When a lone W adatom on the Ta-alloyed Mo(110) surface, with Ta in 25% of top-layer sites is calculated with transition-state theory on RPBE with r2SCAN+rVV10's prefactor (remark: not checked against measurements; the added element's arrangement is assumed), the k_hop per path along the easiest direction (T = 25 °C) is 7.7e-10 s⁻¹, the k_hop per path along the easiest direction (T = 100 °C) is 1.5e-05 s⁻¹, the k_hop per path along the easiest direction (T = 250 °C) is 1.2 s⁻¹ and the k_hop per path along the easiest direction (T = 400 °C) is 630 s⁻¹.
When an individual Bi atom on an uncovered ZrN(100) substrate is calculated with transition-state theory on RPBE with r2SCAN+rVV10's prefactor (remark: the same calculation in r2SCAN+rVV10 missed its lab check on barriers; the program warned about an electronic state), the k_hop per path along the easiest direction (T = 25 °C) is 530 s⁻¹, the k_hop per path along the easiest direction (T = 100 °C) is 46000 s⁻¹, the k_hop per path along the easiest direction (T = 250 °C) is 7.6e+06 s⁻¹ and the k_hop per path along the easiest direction (T = 400 °C) is 1.3e+08 s⁻¹.
When a single Ga adatom on a WS₂ monolayer is calculated with transition-state theory on r2SCAN+rVV10 (remark: this method missed its lab check on barriers), the k_hop per path along the easiest direction (T = 25 °C) is 1.7e+10 s⁻¹ and the k_hop per path along the easiest direction (T = 100 °C) is 4.3e+10 s⁻¹.
When an adsorbed Pt monomer on compressively strained Ru(0001) (1.5%, biaxial) is calculated with transition-state theory on r2SCAN+rVV10 (remark: not checked against measurements), the k_hop per path along the easiest direction (T = 25 °C) is 1.4e+08 s⁻¹, the k_hop per path along the easiest direction (T = 100 °C) is 9e+08 s⁻¹, the k_hop per path along the easiest direction (T = 250 °C) is 7.8e+09 s⁻¹ and the k_hop per path along the easiest direction (T = 400 °C) is 2.6e+10 s⁻¹.
We ran transition-state theory on r2SCAN+rVV10 with RPBE's prefactor on a Ga adatom on Ni(100) (remark: this method missed its lab check on barriers) and found that its k_hop per path along the easiest direction (T = 25 °C) is 1500 s⁻¹, its k_hop per path along the easiest direction (T = 100 °C) is 120000 s⁻¹, its k_hop per path along the easiest direction (T = 250 °C) is 1.8e+07 s⁻¹ and its k_hop per path along the easiest direction (T = 400 °C) is 2.9e+08 s⁻¹.
We ran transition-state theory on RPBE with r2SCAN+rVV10's prefactor on a single Si adatom on Ta(100) (remark: the same calculation in r2SCAN+rVV10 missed its lab check on barriers) and found that its k_hop per path along the easiest direction (T = 25 °C) is 3.7e-25 s⁻¹, its k_hop per path along the easiest direction (T = 100 °C) is 1.2e-17 s⁻¹, its k_hop per path along the easiest direction (T = 250 °C) is 4.3e-09 s⁻¹ and its k_hop per path along the easiest direction (T = 400 °C) is 0.00024 s⁻¹.
When an isolated nickel adatom on the (0001) surface of cobalt subjected to 1.5% tensile biaxial strain is calculated with transition-state theory on r2SCAN+rVV10 with RPBE's prefactor (remark: not checked against measurements; only a scale, as the barrier is under 3 kT), the k_hop per path along the easiest direction (T = 25 °C) is 3.3e+11 s⁻¹, the k_hop per path along the easiest direction (T = 100 °C) is 5e+11 s⁻¹, the k_hop per path along the easiest direction (T = 250 °C) is 8.1e+11 s⁻¹ and the k_hop per path along the easiest direction (T = 400 °C) is 1.1e+12 s⁻¹.
When a Pd adatom on Zr(0001) is calculated with transition-state theory on RPBE with PBEsol's prefactor (remark: the same calculation in r2SCAN+rVV10 missed its lab check on barriers; the program warned about an electronic state; the slab's magnetism may be an artefact), the k_hop per path along the easiest direction (T = 25 °C) is 4.8e+08 s⁻¹, the k_hop per path along the easiest direction (T = 100 °C) is 2.7e+09 s⁻¹, the k_hop per path along the easiest direction (T = 250 °C) is 2e+10 s⁻¹ and the k_hop per path along the easiest direction (T = 400 °C) is 5.9e+10 s⁻¹.